Simulation summary

r2SCAN+U run on Bi2F8Mn (C2/m, no. 12) finished: mean Bader charge (Bi) = 2.29 e, mean Bader charge (Mn) = 1.69 e, mean Bader charge (F) = -0.79 e
r2SCAN+U+rVV10 run on FeIO3Sr2 (P4/nmm, no. 129) finished: mean Bader charge (Sr) = 1.57 e, mean Bader charge (Fe) = 1.78 e, mean Bader charge (O) = -1.39 e, mean Bader charge (I) = -0.74 e
r2SCAN run on In2NbPd9 (P4/mmm, no. 123) finished: mean Bader charge (Nb) = 1.55 e, mean Bader charge (Pd) = -0.35 e, mean Bader charge (In) = 0.82 e
r2SCAN run on AuCoLa2 (R-3m, no. 166) finished: mean Bader charge (La) = 1.25 e, mean Bader charge (Co) = -1.36 e, mean Bader charge (Au) = -1.13 e
r2SCAN run on AlGaSc (P-6m2, no. 187) finished: mean Bader charge (Sc) = 1.37 e, mean Bader charge (Ga) = -1.98 e, mean Bader charge (Al) = 0.61 e
r2SCAN+rVV10 run on BaI6In2Pb (R3, no. 146) finished: mean Bader charge (Ba) = 1.51 e, mean Bader charge (Pb) = 1.05 e, mean Bader charge (In) = 0.65 e, mean Bader charge (I) = -0.64 e
r2SCAN run on Al2MnNb6 (P-62m, no. 189) finished: mean Bader charge (Nb) = 0.36 e, mean Bader charge (Mn) = -1.16 e, mean Bader charge (Al) = -0.49 e
r2SCAN run on H7Rb3Ru (Fmm2, no. 42) finished: mean Bader charge (Rb) = 0.80 e, mean Bader charge (Ru) = 0.42 e, mean Bader charge (H) = -0.40 e
r2SCAN+U run on F6K2NaPu (P2_1/c, no. 14) finished: mean Bader charge (K) = 0.89 e, mean Bader charge (Na) = 0.91 e, mean Bader charge (Pu) = 2.26 e, mean Bader charge (F) = -0.83 e
r2SCAN run on Al9Ca2Cu3 (C2/c, no. 15) finished: mean Bader charge (Ca) = 1.23 e, mean Bader charge (Cu) = -1.83 e, mean Bader charge (Al) = 0.34 e
r2SCAN run on Ta4NbMn (P4/mmm) finished: mean Bader charge (Ta) = 0.15 e, mean Bader charge (Nb) = 0.06 e, mean Bader charge (Mn) = -0.67 e
r2SCAN run on La8Pt2RhRu (P2/m, no. 10) finished: mean Bader charge (La) = 1.10 e, mean Bader charge (Ru) = -2.19 e, mean Bader charge (Rh) = -2.15 e, mean Bader charge (Pt) = -2.23 e
r2SCAN run on Ir3La6Sb (P2_1/m, no. 11) finished: mean Bader charge (La) = 1.31 e, mean Bader charge (Ir) = -2.05 e, mean Bader charge (Sb) = -1.68 e
r2SCAN run on FePt2 (I4/mmm, no. 139) finished: mean Bader charge (Fe) = 0.86 e, mean Bader charge (Pt) = -0.43 e
r2SCAN+rVV10 run on Tl2IrBr2F4 (C2/m) finished: mean Bader charge (Tl) = 0.81 e, mean Bader charge (Ir) = 1.76 e, mean Bader charge (Br) = -0.39 e, mean Bader charge (F) = -0.65 e
r2SCAN run on AlCrMgS4 (Imma, no. 74) finished: mean Bader charge (Mg) = 1.67 e, mean Bader charge (Al) = 2.37 e, mean Bader charge (Cr) = 1.44 e, mean Bader charge (S) = -1.37 e
r2SCAN+U run on Cl4CsPu (P2_1/c, no. 14) finished: mean Bader charge (Cs) = 0.90 e, mean Bader charge (Pu) = 2.08 e, mean Bader charge (Cl) = -0.74 e
r2SCAN run on Mn3Pd3Pt2 (Cmmm) finished: mean Bader charge (Mn) = 0.95 e, mean Bader charge (Pd) = -0.36 e, mean Bader charge (Pt) = -0.88 e
r2SCAN+rVV10 run on Mn3SbTe3 (P6_3/m, no. 176) finished: mean Bader charge (Mn) = 0.84 e, mean Bader charge (Sb) = -0.42 e, mean Bader charge (Te) = -0.70 e
r2SCAN run on IrK4Rh3S8 (R-3m, no. 166) finished: mean Bader charge (K) = 0.79 e, mean Bader charge (Rh) = 0.59 e, mean Bader charge (Ir) = 0.58 e, mean Bader charge (S) = -0.69 e
r2SCAN+rVV10 run on Ba7Bi3N2 (Cmmm, no. 65) finished: mean Bader charge (Ba) = 1.24 e, mean Bader charge (Bi) = -1.77 e, mean Bader charge (N) = -1.69 e
r2SCAN run on B6Co2Mg (Immm, no. 71) finished: mean Bader charge (Mg) = 1.72 e, mean Bader charge (Co) = 0.27 e, mean Bader charge (B) = -0.37 e
r2SCAN run on Ba3Ga2In2 (Immm, no. 71) finished: mean Bader charge (Ba) = 1.19 e, mean Bader charge (In) = -1.06 e, mean Bader charge (Ga) = -0.72 e
r2SCAN run on orthorhombic epsilon-Ga2O3 finished: mean Bader charge (Ga) = 2.00 e, mean Bader charge (O) = -1.33 e
r2SCAN run on Pd6Ag2BAs (R-3) finished: mean Bader charge (Pd) = -0.11 e, mean Bader charge (Ag) = 0.15 e, mean Bader charge (B) = 0.29 e, mean Bader charge (As) = 0.06 e
r2SCAN run on Ag4Ca3Pd2 (C2/m, no. 12) finished: mean Bader charge (Ca) = 1.39 e, mean Bader charge (Pd) = -0.96 e, mean Bader charge (Ag) = -0.56 e
r2SCAN+rVV10 run on Ce2K3Se6U (C2/m, no. 12) finished: mean Bader charge (K) = 0.80 e, mean Bader charge (Ce) = 1.80 e, mean Bader charge (U) = 1.86 e, mean Bader charge (Se) = -1.31 e
r2SCAN+rVV10 run on Rb3PaS8 (I-42m) finished: mean Bader charge (Rb) = 0.84 e, mean Bader charge (Pa) = 2.29 e, mean Bader charge (S) = -0.60 e
r2SCAN run on IK2N3 (P4/mbm, no. 127) finished: mean Bader charge (K) = 0.85 e, mean Bader charge (N) = -0.29 e, mean Bader charge (I) = -0.82 e
r2SCAN+rVV10 run on LiSe8Tl3U3 (R-3m, no. 166) finished: mean Bader charge (Li) = 0.91 e, mean Bader charge (Tl) = 0.59 e, mean Bader charge (U) = 1.94 e, mean Bader charge (Se) = -1.06 e
r2SCAN run on InNTi3 (Cmmm, no. 65) finished: mean Bader charge (Ti) = 1.12 e, mean Bader charge (In) = -1.33 e, mean Bader charge (N) = -2.02 e
r2SCAN+rVV10 run on Bi4CaS7 (Cm, no. 8) finished: mean Bader charge (Ca) = 1.51 e, mean Bader charge (Bi) = 1.37 e, mean Bader charge (S) = -1.00 e